{"formula": "Sr₂Ca₂Pd₁₅", "sg": "R-3m", "xc": "r2SCAN", "principal EFG component V_zz at the Sr site [×10²¹ V/m²]": 6.97, "η_Q(Sr)": 0.00, "abs(C_Q) for Sr [MHz]": 51.4, "highest Sr NQR frequency [MHz]": 8.57, "principal EFG component V_zz at the Ca site [×10²¹ V/m²]": 6.00, "η_Q(Ca)": 0.00}
{"formula": "GaUCl₅", "sg": "C2/c", "xc": "r2SCAN+U", "principal EFG component V_zz at the Ga site [×10²¹ V/m²]": 1.52, "η_Q(Ga)": 0.11, "abs(C_Q) for Ga [MHz]": 6.27, "highest Ga NQR frequency [MHz]": 3.14}
{"formula": "TmNiGa", "sg": "Pnma", "xc": "r2SCAN", "principal EFG component V_zz at the Ni site [×10²¹ V/m²]": 4.15, "η_Q(Ni)": 0.48, "abs(C_Q) for Ni [MHz]": 16.3, "highest Ni NQR frequency [MHz]": 8.44, "principal EFG component V_zz at the Ga site [×10²¹ V/m²]": 6.13, "η_Q(Ga)": 0.07}
{"formula": "La₅InS₈", "sg": "I-4", "xc": "r2SCAN", "principal EFG component V_zz at the In site [×10²¹ V/m²]": 3.26, "η_Q(In)": 0.00, "abs(C_Q) for In [MHz]": 60.9, "highest In NQR frequency [MHz]": 10.2}
{"formula": "BaSrZn₁₀", "sg": "Pmmm", "xc": "r2SCAN", "principal EFG component V_zz at the Ba site [×10²¹ V/m²]": 4.36, "η_Q(Ba)": 0.22, "abs(C_Q) for Ba [MHz]": 24.9, "highest Ba NQR frequency [MHz]": 12.5, "principal EFG component V_zz at the Sr site [×10²¹ V/m²]": -0.79, "η_Q(Sr)": 1}
{"formula": "FrSeO₂Cl", "sg": "P2₁/m", "xc": "r2SCAN+rVV10", "principal EFG component V_zz at the Fr site [×10²¹ V/m²]": -8.81, "η_Q(Fr)": 0.58, "principal EFG component V_zz at the Se site [×10²¹ V/m²]": -33.2, "η_Q(Se)": 0.65, "principal EFG component V_zz at the Cl site [×10²¹ V/m²]": 14.0, "η_Q(Cl)": 0.07}
{"formula": "NaAg₂SbBr₈", "sg": "P2/m", "xc": "r2SCAN+rVV10", "principal EFG component V_zz at the Na site [×10²¹ V/m²]": -0.33, "η_Q(Na)": 0.47, "abs(C_Q) for Na [MHz]": 0.823, "highest Na NQR frequency [MHz]": 0.426, "principal EFG component V_zz at the Ag site [×10²¹ V/m²]": 1.58, "η_Q(Ag)": 0.92}
{"formula": "RaThN₂", "sg": "P6₃/mmc", "xc": "r2SCAN", "principal EFG component V_zz at the Ra site [×10²¹ V/m²]": -66.3, "η_Q(Ra)": 0.00, "principal EFG component V_zz at the Th site [×10²¹ V/m²]": 43.7, "η_Q(Th)": 0.00, "abs(C_Q) for Th [MHz]": 3288, "highest Th NQR frequency [MHz]": 986}
{"formula": "Rb₂KPbCl₆", "sg": "P2₁/c", "xc": "r2SCAN+rVV10", "principal EFG component V_zz at the Rb site [×10²¹ V/m²]": -1.86, "η_Q(Rb)": 0.51, "abs(C_Q) for Rb [MHz]": 6.02, "highest Rb NQR frequency [MHz]": 3.14, "principal EFG component V_zz at the K site [×10²¹ V/m²]": 0.60, "η_Q(K)": 0.27}
{"formula": "HfBeB", "sg": "P-6m2", "xc": "r2SCAN", "principal EFG component V_zz at the Hf site [×10²¹ V/m²]": 2.80, "η_Q(Hf)": 0.00, "abs(C_Q) for Hf [MHz]": 228, "highest Hf NQR frequency [MHz]": 48.9, "principal EFG component V_zz at the Be site [×10²¹ V/m²]": 0.20, "η_Q(Be)": 0.00}
{"formula": "Ba₂CuUO₆", "sg": "I4/m", "xc": "r2SCAN+U", "principal EFG component V_zz at the Ba site [×10²¹ V/m²]": -1.88, "η_Q(Ba)": 0.00, "abs(C_Q) for Ba [MHz]": 10.7, "highest Ba NQR frequency [MHz]": 5.37, "principal EFG component V_zz at the Cu site [×10²¹ V/m²]": -16.5, "η_Q(Cu)": 0.00}
{"formula": "BaCaSn", "sg": "P4/nmm", "xc": "r2SCAN", "principal EFG component V_zz at the Ba site [×10²¹ V/m²]": 4.11, "η_Q(Ba)": 0.00, "abs(C_Q) for Ba [MHz]": 23.4, "highest Ba NQR frequency [MHz]": 11.7, "principal EFG component V_zz at the Ca site [×10²¹ V/m²]": 0.57, "η_Q(Ca)": 0.00}